Computed values

## SiHMe3 adsorbed on hydroxylated α-Al2O3(0001), with 15.3 bridging OH per nm², associative (non-dissociative) adsorption at 0.73 nm⁻²
r2SCAN+rVV10 results
deformation energy of the surface: 0.01 eV
adsorbate preparation energy: 0.01 eV
adsorbate-surface interaction energy relative to the deformed fragments: -0.45 eV
nonlocal dispersion contribution to the adsorption energy: -0.26 eV

## an extra La atom in amorphous SiO2 with one OH group to six Si, charge +1, mean over cells
PBEsol on r2SCAN geometries results
remark: not checked against measurements; the glass is a bond-switching model; charge or spin leaves the guest in some cells; a saddle is unconfirmed; a lower path may be missing
effective migration barrier over 10 Å, measured from the lowest site: 4.81 eV

## polar Pca2_1 Hf0.5Zr0.5O2(001) slab between the (110) faces of two tungsten electrodes shorted together, 8 cation planes thick, ordered alloy, bcc W strained to fit the film, abrupt single-domain model, polarization counted from cubic fluorite, with 1 O added for each outermost cation at its top interface, polarized toward the top interface
RPBE on r2SCAN+rVV10 geometries results
remark: the same calculation in HSE06 missed its lab check
Φ_n (P pointing away from the interface): 1.32 eV
electron barrier height for polarization directed toward the interface: 1.26 eV
depth of the valence-band maximum below the electrode Fermi level (P away from the interface): 2.83 eV
hole SBH at the interface on the head side of the polarization vector: 2.89 eV

## clean Cu(111) surface, reaction HfCl4 → HfCl3* + Cl* at a full inhibitor layer of diethyl sulfide (bound by Et2S → C4H9S* + ½ H2; 2.7 per nm²), less one molecule per cell,, 1.48 nm² slab cell, gas phase at 10 Pa
transition-state theory on r2SCAN+rVV10 results
remark: not checked against measurements; the inhibitors move aside, over an unknown barrier; with estimated vibrations
activation energy of the reaction from the adsorbed state, from the local Arrhenius slope at 250 °C: 0.20 eV
log10 A (s⁻¹), reaction from the adsorbed state, 250 °C: 13.1
log k (base 10, k in s⁻¹) for the surface reaction from the adsorbed state at 250 °C: 11.2
log10 k_r (reverse reaction, k_r in s⁻¹) at 250 °C: 11.2
log10 of the forward rate per site in s⁻¹ at 250 °C, ignoring the reverse reaction: 4.1

## a-HfSiO4, one Ne atom, bottleneck of one cell, ring = 3 Hf + 2 Si + 5 O, d(bottleneck center–nearest atom) = 2.01 Å in the unperturbed host, guest–host d_min = 2.39 Å for Ne···O
r2SCAN on r2SCAN+rVV10 geometries results
remark: not checked against measurements; a learned potential made the glass
overall permeation barrier along the optimal minimum-energy path (MEP) through the glass, referenced to the isolated gas species: 0.90 eV
diffusion barrier (highest point on the lowest-barrier path through the glass, relative to the lowest-energy site): 0.93 eV

## BCl3 adsorbed on amorphous SiO2 (OSiMe3: 2.1 nm⁻², OH: 2.1 nm⁻²), coverage 0.69 per nm², reacted: split into BCH3Cl2 (with CH3 from the surface, unbound) and Cl (on Si), 1 B-Cl bond opened
ωB97M-V//r2SCAN+rVV10 results
remark: not checked against measurements; one small patch, and a learned potential made the glass; the surface is metastable, as it has a lower form; other products may be lower
reactive adsorption energy from the gas (negative if exothermic): -1.03 eV

## one W atom adsorbed on bare NiSi(010) (Pnma, b < a and b < c), surface reaction allowed
RPBE results
remark: the same calculation in r2SCAN+rVV10 missed its lab check; it reacts with the surface, and a lower structure may well be missing; the thin slab distorts; the surface is metastable, as it has a lower form
adatom adsorption energy vs. free atom, sign chosen so that positive means bound: 6.33 eV

## amorphous indium gallium zinc oxide with an atomic ratio of In:Ga:Zn = 2:1:1, In atom (bonded to 5 O; 3.30 Å from the defect) at an O vacancy holding one H (charge +1; as H on metal; the missing O was bonded to 1 In and 2 Ga; nearest metals Ga at 1.8 Å, In at 2.0 Å, Ga at 2.7 Å, Zn at 3.2 Å and In at 3.3 Å)
r2SCAN meta-GGA results
remark: not checked against measurements; a learned potential made the glass; without the cell's charged background, about 0.2 eV higher per unit of positive charge; with the core hole its sign may differ
In 1s binding energy shift in the initial-state approximation, relative to the In mean in the pristine film: 0.06 eV
ΔE_B(In 1s, initial state) with respect to the same site in the defect-free cell: -0.10 eV

## reaction CF3CF=CH2(g) → CF3CCH2(g) + F(g), parent molecule: 2,3,3,3-tetrafluoropropene
ωB97M-V//ωB97X-D3(BJ) results
remark: not checked against measurements
BDE at 0 K: 5.33 eV

## HCOO* → CO2* + H* on Mo(111)
optB88-vdW//rev-vdW-DF2 results
remark: not checked against measurements
reaction energy with each species adsorbed separately: -0.29 eV

## amorphous indium gallium zinc oxide with an atomic ratio of In:Ga:Zn = 1:3:6, Zn atom (bonded to 4 O; 3.27 Å from the defect) at interstitial H (charge +1; as a hydroxyl; nearest metals Zn at 2.5 Å, Zn at 2.7 Å, In at 2.7 Å, Zn at 2.7 Å and Ga at 2.8 Å)
r2SCAN meta-GGA results
remark: not checked against measurements; a learned potential made the glass; includes a lasting rearrangement of the glass; without the cell's charged background, about 0.2 eV higher per unit of positive charge; with the core hole its sign may differ
Zn 1s binding energy shift in the initial-state approximation, relative to the Zn mean in the pristine film: -0.05 eV
ΔE_B(Zn 1s, initial state) with respect to the same site in the defect-free cell: -0.01 eV

## RhSi (rhodium silicide) [P2_13], N substituting for Si in an off-center position
LAK + defect scattering theory results
remark: not checked against measurements; only the initial slope, as a whole at.% may add far less
residual resistivity increase per at.% of defects, dilute limit: 318 μΩ cm per at.%

## zinc-blende ZnSe, P incorporated on the Se sublattice
r2SCAN meta-GGA results
number of unpaired electrons in the 0 charge state: 1
number of unpaired electrons in the -1 charge state: 0.0

## initially bare bixbyite Y2O3(111), after replacing 3.1 O per nm² by 2 Cl each, removal of one surface atom as YCl3(g), 1.94 nm² cell
HSE06//r2SCAN+rVV10 results
remark: not checked against measurements; a rebuilt layer, which a real surface needn't reach; an upper bound
E_rem, lowest value among the sites found, any ligands sourced from the surface: 6.07 eV

## two-atom system of uncharged Cr and Ni in free space, lowest-energy spin-unrestricted solution found
scalar-relativistic r2SCAN results
⟨S²⟩ at 1.2 Å: 6.12
⟨S²⟩ at 1.3 Å: 6.05
⟨S²⟩ at 1.4 Å: 6.03
⟨S²⟩ at 1.5 Å: 6.08
⟨S²⟩ at 1.6 Å: 6.13
⟨S²⟩ at 1.8 Å: 6.31

## amorphous Ga2O3, O atom (neighbours Ga at 1.89 Å (which has 4 O), Ga at 1.95 Å (4 O), Ga at 1.99 Å (5 O); H at 1.54 Å; 1.54 Å from the defect) with the most spin in its sphere at interstitial H (charge 0; as H on metal; nearest metals Ga at 1.8 Å, Ga at 1.9 Å, Ga at 2.4 Å, Ga at 2.9 Å and Ga at 3.0 Å)
r2SCAN meta-GGA results
remark: a learned potential made the glass; the structure isn't a minimum in HSE06; this form is never the stable one in HSE06
integrated s spin density within the atom's PAW sphere: 0.019 electrons
p spin population ρ_p inside the atom's PAW sphere: 0.206 electrons

## 0.25 ML O(hcp)/Ru(0001)-(2×2), Ru atom (bonded to 10 C) of intact adsorbed RuCp2, surface concentration Γ = 0.99 nm⁻²
r2SCAN on r2SCAN+rVV10 geometries results
ground-state QTAIM charge of Ru: 0.62 e
Ru Bader charge (core-hole state, incl. hole charge): 0.36 e
core-hole-induced increase in the adsorbate's Bader electron count (overestimates CT): 0.58

## gas-phase abstraction SiH(N(CH3)2)3 + H → Si(N(CH3)2)3 + H2
ωB97M-V//ωB97X-D3(BJ) results
remark: this method missed its lab check on activation energies; part of the path wasn't followed, so the barrier may be higher
activation enthalpy at 298 K relative to the separated reactants on the doublet surface: 10.5 kJ/mol

## gaseous InH2(hmds), name: (bis(trimethylsilyl)amido)dihydridoindium
r2SCAN-D4//ωB97X-D3(BJ) results
remark: not checked against measurements
VIE: 7.84 eV
adiabatic ionization potential: 7.42 eV
adiabatic EA: 0.97 eV
VDE (anion): 1.91 eV

## short-circuited Cr(001)/PbTiO3(001)/Cr(001) capacitor with a tetragonal P4mm film, PbO-terminated film of 17 cation planes, bcc Cr electrodes coherently strained to the film, sharp interfaces, monodomain
PBEsol on r2SCAN+rVV10 geometries results
remark: the same calculation in HSE06 missed its lab check; carriers spilled into the film in r2SCAN+rVV10, so barriers and fields reflect a pinned band edge, not the interface
Φ_n (P pointing away from the interface): -0.14 eV
electron barrier height for polarization directed toward the interface: 0.01 eV
depth of the valence-band maximum below the electrode Fermi level (P away from the interface): 1.85 eV
hole SBH at the interface on the head side of the polarization vector: 1.69 eV

## Cl_Se in free-standing monolayer Janus 2H-WSSe
r2SCAN+rVV10 results
remark: not checked against measurements
uncharged-defect formation energy (μ from Cl2 gas and solid Se): 1.04 eV

## Si-terminated tetragonal MoSi2(112) with one Mo atom 1.1 Å below the surface replaced by Ag
r2SCAN+rVV10 on rescaled rev-vdW-DF2 geometries results
remark: the same calculation in rev-vdW-DF2 missed its lab check on pure metals; metastable, as a structure with a displaced host atom lies lower
Ag-for-Mo substitution energy vs. solid silver and molybdenum: 3.25 eV
segregation energy relative to the equivalent site 5.0 Å below the surface (negative if this site is favored): -0.88 eV

## Mo substituting for Al at the Σ5 (310)[001] symmetric tilt grain boundary in CsCl-type RhAl, one solute atom per 0.84 nm²
RPBE results
remark: not checked against measurements
solute segregation energy to the energetically preferred site from a substitutional site in bulk RhAl (negative if bound): -1.19 eV

## cassiterite (stannic oxide), P incorporated on the O sublattice, relaxed off-site P, interstitial–vacancy-like configuration, defect charge +5
r2SCAN meta-GGA results
remark: its structure depends on the supercell's size
off-centre shift of phosphorus relative to the lattice site: 1.63 angstrom

## gas-phase dissociation CrMe2 → CrMe + CH3
CCSD(T)//ωB97X-D3(BJ) results
remark: not checked against measurements
BDE at 0 K: 2.10 eV

## freestanding HfO2 membrane with (011) faces and 8 cation layers, derived from the polar oIII polymorph (Pca2_1), c as the polar axis, uptake of 3 NH3 per surface in a 37 Å² cell
r2SCAN on r2SCAN+rVV10 geometries results
remark: not checked against measurements
parent-crystal ΔE vs. bulk monoclinic (P21/c): 61.7 meV per cation

## W–O bond cleavage in WO2(OH)-OWO2OH (a cluster model of WO3) by HCl in aqueous solution, 1 M pre-complexed etchant, +3 explicit H2O, new metal-ligand bond forms first
PBE0-D3(BJ)/SMD//B3LYP-D4 results
remark: this method missed its lab check; rough, as its top isn't a saddle; the metal has fewer neighbors than in many solids, so may react far more easily than its film; the metal may hold too few waters; ωB97M-V's barriers on metals are below measured ones; forms with a further bridge, which can be much lower, were left out
Gibbs free energy barrier at 25 °C (largest rise from the reactants or any preceding minimum): 43.2 kJ/mol
common logarithm of the transition-state theory (TST) rate per bond per second with 1 molar pre-associated etchant at 25 °C: 5.2

## gaseous Al(OH2), name: aquaaluminium
ωB97X-D3(BJ) results
remark: a structure keeps a stray imaginary mode; the neutral has a lower form
Hirshfeld atomic charge of Al: -0.19 e
Hirshfeld charge on the aqua ligand: 0.19 e
Al Hirshfeld spin population: 0.95
Hirshfeld spin population on the aqua ligand: 0.06

## gaseous Zr(CF3)Cl3, name: trichloro(trifluoromethyl)zirconium
ωB97X-D3(BJ) results
zero-point energy correction: 0.452 eV
lowest harmonic vibrational frequency: 38 cm⁻¹
highest vibrational frequency in the harmonic approximation: 1201 cm⁻¹

## Zn in place of one Rh atom 2.2 Å below the Rh(111) surface
r2SCAN+rVV10 on rescaled rev-vdW-DF2 geometries results
remark: the same calculation in rev-vdW-DF2 missed its lab check on pure metals; the slab may have a lower magnetic state
Zn-for-Rh substitution energy vs. solid zinc and rhodium: -0.70 eV
segregation energy relative to the equivalent site 4.3 Å below the surface (negative if this site is favored): -0.37 eV

## freestanding (100)-oriented brookite (Pbca) TiO2 film 6 cation layers thick, H2O adsorbed on both surfaces at 1 per 28 Å² each, indexed to lattice parameters 9.2, 5.4 and 5.1 Å
LDA on r2SCAN+rVV10 geometries results
remark: not checked against measurements; sensitive to the arrangement of H
absolute vacuum-level difference between the two surfaces: 0.00 eV

## amorphous indium gallium zinc oxide with an atomic ratio of In:Ga:Zn = 3:1:2, O atom (bonded to 3 In and 1 Zn at 1.92 to 2.23 Å), sample 1, generated by quenching, no defect introduced
r2SCAN meta-GGA results
remark: such values missed their lab check; a learned potential made the glass; the sign means little, as η is near 1
nuclear quadrupole coupling constant C_Q of ¹⁷O: 1.44 MHz
electric field gradient asymmetry parameter: 0.93